At the GGA-PBEsol level, SrAuZn2Ga [Fmm2] shows a density of states within about 0.4 eV of the Fermi level of 0.462 states/eV per atom.
According to r²SCAN, V₃SiC [Pnma] has a density of states within about 0.4 eV of the Fermi level of 0.590 states/eV per atom.
At the HSEsol level, a Ga dopant on a Ge site (GaGe) (site 2 of 3) in ZrMn₆Ge₆ [P6/mmm] (Ga doping level: 5.56%) (remark: doubtful: the cell isn't fully relaxed) shows a density of states within about 0.4 eV of the Fermi level of 0.448 states/eV per atom, a spin polarisation near the Fermi level of -31.39 %, a net spin moment of the cell of 61.34 μB and a largest spin moment on one atom of 3.652 μB.
According to BEEF-vdW, a neutral N monovacancy (VN) (site 1 of 5) in Ta₅WCN₅ [Pm] (24-atom host supercell) has a density of states within about 0.4 eV of the Fermi level of 0.245 states/eV per atom.
At the WC level, a neutral Ca vacancy (site 2 of 2) in SrCa2YPd [P4/mmm] (30-atom cell) shows a density of states within about 0.4 eV of the Fermi level of 0.908 states/eV per atom.
According to EV93, U₂Ir₂In [P4/mbm] has a density of states within about 0.4 eV of the Fermi level of 1.884 states/eV per atom, a spin polarisation near the Fermi level of 50.71 % and a largest spin moment on one atom of 1.450 μB.
According to WC, an I dopant on a Se site (ISe) (next to 3 Cr and 1 Ni) in InCr₄NiSe₈ [I-4m2] (1/16 substitution) (remark: doubtful) has a density of states within about 0.4 eV of the Fermi level of 0.380 states/eV per atom, a spin polarisation near the Fermi level of 73.21 %, a net spin moment of the cell of 22.8 μB and a largest spin moment on one atom of 3.010 μB.
According to r2SCAN-L, ZrNiCu₄ [F-43m] has a density of states within about 0.4 eV of the Fermi level of 0.493 states/eV per atom.
At the HSE06 level, HfIrAl₅ [P4/mmm] shows a density of states within about 0.4 eV of the Fermi level of 0.273 states/eV per atom.
At the OFR2 level, Hg₄AgPd₄ [I4/mmm] shows a density of states within about 0.4 eV of the Fermi level of 0.313 states/eV per atom.
At the r²SCAN level, Au9Ga2Bi [P6/mmm] shows a density of states within about 0.4 eV of the Fermi level of 0.284 states/eV per atom.
According to r²SCAN, a Nb dopant on a Sr site (NbSr) in cubic perovskite strontium ferrate(IV) (1/8 substitution) has a density of states within about 0.4 eV of the Fermi level of 0.206 states/eV per atom, a net spin moment of the cell of 34.74 μB and a largest spin moment on one atom of 3.659 μB.
At the r2SCAN+rVV10 level, IrCo6Ni5 [Cmmm] shows a density of states within about 0.4 eV of the Fermi level of 0.859 states/eV per atom, a spin polarisation near the Fermi level of -63.13 % and a largest spin moment on one atom of 2.022 μB.
At the r²SCAN level, Mg4Hf3ZrNi8 [I4/mmm] shows a density of states within about 0.4 eV of the Fermi level of 0.689 states/eV per atom and an energy of mixing from MgZrNi2 and MgHfNi2 in the P4/mmm structure of 0.652 meV/atom.
At the GGA-PBEsol level, a neutral La monovacancy (VLa) in La₂RuNi₃Si₄ [P-4m2] (30-atom host supercell) shows a density of states within about 0.4 eV of the Fermi level of 0.488 states/eV per atom.
According to mBEEF, Fe₂Co₃Ge [P-3m1] has a density of states within about 0.4 eV of the Fermi level of 0.360 states/eV per atom, a spin polarisation near the Fermi level of -17.55 % and a largest spin moment on one atom of 3.076 μB.
At the BEEF-vdW level, a Na dopant on a Si site (NaSi) in hexagonal yttrium disilicide (Na doping level: 2.78%) shows a density of states within about 0.4 eV of the Fermi level of 0.516 states/eV per atom.
At the r²SCAN level, Ti₂Se₃ [R-3] shows a density of states within about 0.4 eV of the Fermi level of 0.652 states/eV per atom.
At the r²SCAN level, an Ag dopant on a Pt site (AgPt) (4-fold site) in Sr₂IrPt₃Al₄ [C222] (1/9 substitution) shows a density of states within about 0.4 eV of the Fermi level of 0.467 states/eV per atom.
According to r2SCAN+rVV10, a Mn dopant on a Ni site (MnNi) in IrNi₃Si₄ [R3] (1/12 substitution) has a density of states within about 0.4 eV of the Fermi level of 0.291 states/eV per atom.
At the r²SCAN level, a neutral Th vacancy in ThOs2 [Fd-3m] (24-atom cell) shows a density of states within about 0.4 eV of the Fermi level of 0.945 states/eV per atom.
According to HSE12s, a neutral Mg monovacancy (VMg) (next to 2 Al, 6 Ga and 4 Mg) in Mg₆Ga₅Al [Immm] (36-atom host supercell) has a density of states within about 0.4 eV of the Fermi level of 0.322 states/eV per atom.
According to TM, a neutral Te monovacancy (VTe) (8-fold site) in Y₇Au₂Te₂ [Imm2] (33-atom host supercell) has a density of states within about 0.4 eV of the Fermi level of 1.004 states/eV per atom.
According to HSE06, a neutral Zn monovacancy (VZn) (site 2 of 4) in Ta₃MoZn₈ [P3m1] (36-atom host supercell) has a density of states within about 0.4 eV of the Fermi level of 0.334 states/eV per atom.
According to r2SCAN+rVV10, a neutral vanadium monovacancy (v_V) in TaV₂Mn₃ [P4/mmm] (24-atom host supercell) (remark: doubtful) has a density of states within about 0.4 eV of the Fermi level of 0.555 states/eV per atom, a spin polarisation near the Fermi level of -10.96 %, a net spin moment of the cell of 6.375 μB and a largest spin moment on one atom of 2.499 μB.
According to mBEEF, Sr₅Ca₂ [C2/m] has a density of states within about 0.4 eV of the Fermi level of 1.067 states/eV per atom.
At the BLYP level, a neutral V interstitial in Hf3Zr3VBi2 [P31m] (27-atom cell) (remark: doubtful: the average over energy may be far from the value at the Fermi level itself, and can even change the other way) shows a density of states within about 0.4 eV of the Fermi level of 0.895 states/eV per atom.
According to GGA-PBEsol, nickel diantimonide [Pa-3] has a density of states within about 0.4 eV of the Fermi level of 0.376 states/eV per atom.
At the HSE06 level, ScAuGa [P-62m] shows a density of states within about 0.4 eV of the Fermi level of 0.207 states/eV per atom, a shear modulus (Hill average) of 66.74 GPa, a Young's modulus (Hill average) of 167.4 GPa, an elastic constant C11 of 211.0 GPa, an elastic constant C12 of 67.13 GPa and an elastic constant C13 of 82.27 GPa.
According to BLYP, Ta5AlSi2 [Fmmm] has a density of states within about 0.4 eV of the Fermi level of 0.307 states/eV per atom.
According to MS0, SrAg₄In₈ [C2/m] has a density of states within about 0.4 eV of the Fermi level of 0.314 states/eV per atom.
At the HSE06+D3(BJ) level, NbSn₂S₅Se [P1] shows a density of states within about 0.4 eV of the Fermi level of 0.170 states/eV per atom.